First-principles data

protonolysis reaction InClI2(g) + HI(g) → InI3(g) + HCl(g) / ωB97X-D3(BJ) / internuclear separation of the reacting In–Cl bond in the first reactant 2.30 Å / Mayer bond order of the reacting In-Cl bond in the first reactant 1.03 / q_Hirshfeld(In) in the first reactant 0.50 e / reacting H-I bond distance in reactant 2 1.61 Å / MBO(H–I) for the reacting bond in the second reactant 0.99
O interstitial near the amorphous Al2O3/amorphous InGa3Zn2O8 interface, 2.2 Å into the amorphous InGa3Zn2O8 from interface 1, bonded to 1 Al + 1 In + 1 Zn at charge +2, bonded to 2 Al + 1 Ga + 1 Zn at charge -2, Fermi level at the VBM of amorphous InGa3Zn2O8, against O2 molecules / HISS (remark: one site in one model; includes a wider rearrangement of the stack; not converged with the cell's size; not checked against measurements) / formation energy for a defect charge of 0 0.39 eV